We ran r²SCAN on an O vacancy holding one H in amorphous InGaZnO4 of low density (5.24 g/cm³) (remark: a learned potential made the glass; not checked against measurements) and found that its site-to-site standard deviation of the H incorporation energy into the vacancy from H2 gas, per H, q = 0 (empty) and q = +1 (filled), E_F at the CBM is 0.32 eV and its site-to-site standard deviation of the H incorporation energy into the vacancy from H2 gas, per H, q = +2 (empty) and q = +1 (filled), E_F at the CBM is 0.47 eV.
We ran r²SCAN on an O vacancy occupied by two H in amorphous In-Ga-Zn oxide with In:Ga:Zn = 3:1:1 (remark: a learned potential made the glass; not checked against measurements) and found that its site-to-site standard deviation of the H incorporation energy into the vacancy from H2 gas, per H, q = 0 (empty) and q = 0 (filled), E_F at the CBM is 0.17 eV and its site-to-site standard deviation of the H incorporation energy into the vacancy from H2 gas, per H, q = +2 (empty) and q = 0 (filled), E_F at the CBM is 0.37 eV.